DFT results

rhombohedral MgSe$_5$Te$_2$Zn$_6$ (R3m) (under biaxial strain of -1.6% in the (0001) plane) was studied in r²SCAN, where its average electron effective mass equals 0.13 m₀.
Within r²SCAN, tetragonal Hg$_2$MgPb$_2$Se$_5$ (I$\bar{4}$m2) is found to have an average electron effective mass of 0.37 m₀.
monoclinic C$_5$Cl$_3$MnO$_5$Sn (P2$_1$/c) was studied in LDA, where its average electron effective mass equals 1.62 m₀.
Within LAK, rhombohedral As$_2$CdCs$_4$ (R$\bar{3}$m) is found to have an average electron effective mass of 0.28 m₀.
Within HISS, monoclinic ZnMoO$_4$ (zinc molybdenum oxide) (C2/c) is found to have an average electron effective mass of 3.07 m₀.
K2SF2Cl4 (I4/mmm) was studied in GGA-PBEsol, where its average electron effective mass equals 0.75 m₀.
Within r2SCAN+D3(BJ)-ATM, thiourea (thiocarbamide) phase VI (under an applied pressure of 2 GPa) is found to have an average electron effective mass of 1.67 m₀.
Within LDA, Ga2Al2NP3 (Cm) (remark: doubtful: the gap is so narrow that the bands may be inverted) is found to have an average electron effective mass of 0.32 m₀.
tetragonal GeLi$_2$Se$_4$Sr (I$\bar{4}$2m) (under an applied pressure of 1.5 GPa) was studied in AM05, where its average electron effective mass equals 0.37 m₀.
monoclinic AgCNS (C2/c) was studied in r²SCAN, where its average electron effective mass equals 0.69 m₀.
InAl5SbAs5 (Pmm2) was studied in r²SCAN, where its average electron effective mass equals 0.32 m₀.
Within GGA-PBEsol, tetragonal KNbO$_3$ (potassium metaniobate) (P4mm) (under biaxial strain of +2% in the (110) plane) (remark: doubtful) is found to have an average electron effective mass of 0.40 m₀.
tetragonal Al$_2$SSe$_2$ (I4$_1$md) (-3.6% axial strain along [110] at fixed cross-section) was studied in HSE, where its average electron effective mass equals 0.40 m₀.
When Kr (solid, Fm-3m) at ambient pressure is measured, the electron mass is 0.5 m_e (from Wannier series of methyl iodide impurity, impurity absorption spectra). Within mTASK, cubic Kr (krypton) (Fm$\bar{3}$m) (under an applied pressure of 4 GPa) is found to have an average electron effective mass of 0.42 m₀.
Within r²SCAN, orthorhombic Ag$_2$RaS$_4$Si (I222) (shear strain of +3.6% between the [010] and [001] directions) is found to have an average electron effective mass of 0.28 m₀.
In the lab, SiC (α, P63mc) shows an electron mass of 0.6 m_e (averaged effective mass). SiC (P3m1) was studied in GGA-PBEsol, where its average electron effective mass equals 0.34 m₀.
orthorhombic ordered Ga$_{0.5}$Al$_{0.5}$P$_{0.625}$As$_{0.375}$ (Pmm2) was studied in PBEsol+D3(BJ) (remark: doubtful), where its average electron effective mass equals 0.39 m₀.
α-La$_2$O$_6$W was studied in HSE, where its average electron effective mass equals 1.40 m₀.
Within rVV10, triclinic C$_4$H$_{15}$B$_{11}$Br$_6$Si (P$\bar{1}$) is found to have an average electron effective mass of 0.98 m₀.
Within LDA, Ga2 S1 Se1 Te1 (Pm, No. 6) is found to have an average electron effective mass of 0.25 m₀.
monoclinic Hf$_2$O$_8$Pb$_2$Zr (C2/m) was studied in TASK (remark: doubtful), where its average electron effective mass equals 1.60 m₀.
Within LDA (VWN), trigonal Bi$_2$Li$_2$Th (P$\bar{3}$m1) is found to have an average electron effective mass of 0.38 m₀.
monoclinic GeO$_4$Ti (P2$_1$/c) was studied in r²SCAN, where its average electron effective mass equals 1.28 m₀.
C7H8N4Te (P21) was studied in rVV10 (remark: doubtful: the cell isn't fully relaxed), where its average electron effective mass equals 4.53 m₀.
WSe2 (P-6m2) (-1.5% biaxial strain in the (0001) plane) was studied in r2SCAN+D3(BJ), where its average electron effective mass equals 0.48 m₀.
Within LDA, argyrodite-type ClLi$_6$PSe$_5$ is found to have an average electron effective mass of 0.28 m₀.
Within rVV10, C3H6Cl6Si3 (P-1) (at 2 GPa) (remark: doubtful) is found to have an average electron effective mass of 2.30 m₀.
Within vdW-DF3-opt1, orthorhombic SrS$_3$ (strontium trisulfide) (Aea2) (under biaxial strain of -2.4% in the (001) plane) is found to have an average electron effective mass of 0.71 m₀.
Within r2SCAN+D3(BJ)-ATM, 4H-germanium carbide (P6$_3$mc) ([0001] axis strained uniaxially by -1.5%) (remark: doubtful: the result may have an error that comes from the set-up or the analysis) is found to have an average electron effective mass of 0.38 m₀.
Within WC, cubic AlMnPtTi (F$\bar{4}$3m) (remark: doubtful: the gap is so narrow that the bands may be inverted) is found to have an average electron effective mass of 0.76 m₀.
Within HSE06+D3(BJ), triclinic C$_{16}$H$_{11}$ClO (P1) (+2.25% axial strain along [010] at fixed cross-section) (remark: doubtful) is found to have an average electron effective mass of 6.00 m₀.
Within GGA-PBEsol, Li4CuCl5 (R3m) is found to have an average electron effective mass of 0.46 m₀.